Computed values

Crystal; Case; Functional; Remark; Result
Si(111) with a monolayer of H (one on each outermost Si atom); "etch step (*Si)2Si(OH)2 + H2O(g) → (*Si)Si(OH)3 + *SiH (H2O breaking the Si-Si back bond; once the site has reacted with 1 H2O), lateral cell size: 1.15 nm²"; r2SCAN+rVV10; its k-points omit Γ, so the gap may be too wide; "highest occupied level of the slab relative to the vacuum level before reaction -4.97 eV; slab conduction band minimum (CBM) including surface states, relative to vacuum, before reaction -3.49 eV"
α-cristobalite SiO2(101) with 4.9 single silanols per nm²; etch step (*O)3Si(CH3) + H(g) → (*O)3Si(CH2•) + H2(g) (H• taking H), 1.63 nm² cell; r2SCAN+rVV10; -; "position of the slab's highest occupied electronic level after the step and loss of any gaseous product (vacuum level set to zero) -6.42 eV; bottom of the slab's unoccupied states relative to vacuum at the end of the step, with any evolved gas removed -3.19 eV; shift in the out-of-plane dipole per cell relative to the pre-step surface (positive toward vacuum, after reaction and loss of any volatile product) 0.00 e Å"